{"compound": "Ca2Zn3Al6", "space_group": "P-62m", "method": "DFT-r2SCAN", "bulk modulus K [GPa]": 66}
{"compound": "monoclinic V12O29", "space_group": "No. 12", "method": "DFT-r2SCAN", "bulk modulus K [GPa]": 80}
{"compound": "tetragonal Cu2InGaTe4", "space_group": "No. 82", "method": "DFT-r2SCAN", "bulk modulus K [GPa]": 52}
{"compound": "monoclinic TiTe3", "space_group": "No. 11", "method": "r²SCAN+D4", "bulk modulus K [GPa]": 32}
{"compound": "monoclinic Pb3WO6", "space_group": "No. 15", "method": "r²SCAN+rVV10", "bulk modulus K [GPa]": 30}
{"compound": "B2 ZrRu", "method": "DFT-r2SCAN", "bulk modulus K [GPa]": 193}
{"compound": "MgGaH5", "space_group": "Pnma", "method": "r²SCAN+rVV10", "bulk modulus K [GPa]": 19}
{"compound": "MgZn2S3", "space_group": "Cmc21", "method": "r²SCAN+rVV10", "bulk modulus K [GPa]": 73}
{"compound": "cubic AcVO3", "space_group": "No. 221", "method": "DFT-r2SCAN", "bulk modulus K [GPa]": 193}
{"compound": "monoclinic Ag2HgGeTeSe3", "space_group": "No. 8", "method": "r²SCAN+rVV10", "bulk modulus K [GPa]": 38}
{"compound": "CaPb2UO6", "space_group": "P21/c", "method": "DFT-r2SCAN", "bulk modulus K [GPa]": 54}
{"compound": "BZT (Ba3ZnTa2O9)", "method": "r²SCAN+rVV10", "bulk modulus K [GPa]": 158}
{"compound": "Dy4AlS2", "space_group": "Cmcm", "method": "DFT-r2SCAN", "bulk modulus K [GPa]": 79}
{"compound": "monoclinic Cd3PCl3", "space_group": "No. 6", "method": "DFT-r2SCAN", "bulk modulus K [GPa]": 14}
{"compound": "tellurantimony (Sb2Te3)", "method": "r²SCAN+rVV10", "bulk modulus K [GPa]": 31, "lab value": "bulk modulus = 44.8 GPa (single crystal)"}
{"compound": "Na3Co3MnO8", "space_group": "R-3m", "method": "r²SCAN+U", "bulk modulus K [GPa]": 128}